Calculated properties

We ran r2SCAN on HSE06 geometries on tin incorporated on the silicon sublattice in α-quartz silica (space group P3₂21) (charge -1, spin 1/2, about C1 symmetry, nucleus: Si with 4 O at 1.57 to 1.63 Å, 3.37 Å from the atom with the most spin) (remark: a lower, rearranged state exists) and found that its Voronoi spin population of the atom is 0.003 electrons.

We ran DFT (PBEsol) on a coherent epitaxial Re film on Ti(0001) (remark: the same calculation in r2SCAN+rVV10 missed its lab check on wetting; the slab's magnetism may be an artefact; includes a change of the substrate itself) and found that its layer 1 addition energy per atom, relative to the equilibrium bulk metal (negative: wets) is 0.30 eV, its formation energy per atom of monolayer 2 relative to the unstrained bulk metal is 0.26 eV, its change in surface free energy from the first ML at 0 K, with the metal chemical potential set to the bulk metal is 0.66 J/m2, its mean adatom binding energy in the first ML, gas-phase atom reference (positive = bound) is 8.49 eV and its energy per atom to bury the first monolayer beneath the top substrate layer is -0.63 eV.